DFT results

r2SCAN with spin-orbit coupling gives YTOS (I4/mmm, tetragonal) a split-off energy Δ$_{0}$ at the VBM in r²SCAN of 0.125 eV, a spin splitting at the top of the valence band with the r2SCAN meta-GGA of 0.000 meV, a r²SCAN linear spin-splitting constant α$_{VBM}$ of 0.00 eV Å, a Rashba contribution to the spin texture at the valence band edge (r2SCAN) of 0.00 % and a CB-edge spin splitting Δ$_{c}$ from r2SCAN of 0.000 meV. r2SCAN with spin-orbit coupling gives AgCd2AlTe4 (I-42m) a split-off energy Δ$_{0}$ at the VBM in r²SCAN of 0.708 eV, a spin splitting at the top of the valence band with the r2SCAN meta-GGA of 12 meV, a r²SCAN linear spin-splitting constant α$_{VBM}$ of 0.28 eV Å, a Rashba contribution to the spin texture at the valence band edge (r2SCAN) of 0.00 % and a r²SCAN VB-edge uniaxial spin fraction of 50 %.